{"formula": "a 5-atom In cluster on Al(111)", "case": "lowest heaped or upright form", "xc": "r²SCAN+rVV10", "shortest In-In distance in the cluster [Å]": 3.14, "minimum distance to surface Al atoms [Å]": 2.81, "cluster net spin magnetic moment from Hirshfeld analysis [Bohr magnetons]": 0.0, "cluster adhesion energy referenced to the unrelaxed gas-phase cluster in its supported shape (positive means bound) [eV]": 6.02}
{"formula": "In_5 cluster on monolayer WSe2", "case": "lowest-energy 2D structure, lying flat", "xc": "r²SCAN+rVV10", "shortest In-In distance in the cluster [Å]": 2.91, "minimum distance to surface Se atoms [Å]": 2.97, "cluster net charge from Bader analysis [e]": 0.67, "cluster net spin magnetic moment from Hirshfeld analysis [Bohr magnetons]": 0.4, "cluster adhesion energy referenced to the unrelaxed gas-phase cluster in its supported shape (positive means bound) [eV]": 1.81}
{"formula": "supported In_6 cluster on bare ZrN(100)", "case": "lowest-energy 2D structure, lying flat", "xc": "r²SCAN+rVV10", "shortest In-In distance in the cluster [Å]": 3.19, "minimum distance to surface N atoms [Å]": 2.41, "cluster net charge from Bader analysis [e]": -0.84, "cluster net spin magnetic moment from Hirshfeld analysis [Bohr magnetons]": 0.0, "cluster adhesion energy referenced to the unrelaxed gas-phase cluster in its supported shape (positive means bound) [eV]": 9.35}
{"formula": "3-atom In cluster on the TiN(111) surface terminated with a monolayer of O substituting for the next N layer", "case": "lowest-energy 2D structure, lying flat", "xc": "r²SCAN+rVV10", "remark": "an idealized termination", "shortest In-In distance in the cluster [Å]": 3.83, "minimum distance to surface O atoms [Å]": 2.34, "cluster net charge from Bader analysis [e]": 2.35, "cluster net spin magnetic moment from Hirshfeld analysis [Bohr magnetons]": 0.0, "cluster adhesion energy referenced to the unrelaxed gas-phase cluster in its supported shape (positive means bound) [eV]": 5.53}
{"formula": "a 3-atom In cluster on Si(111), with one H on each top Si atom", "case": "lowest flat-lying form", "xc": "r²SCAN+rVV10", "shortest In-In distance in the cluster [Å]": 3.04, "minimum distance to surface H atoms [Å]": 2.08, "cluster net charge from Bader analysis [e]": 0.55, "cluster net spin magnetic moment from Hirshfeld analysis [Bohr magnetons]": 0.5, "cluster adhesion energy referenced to the unrelaxed gas-phase cluster in its supported shape (positive means bound) [eV]": 0.91}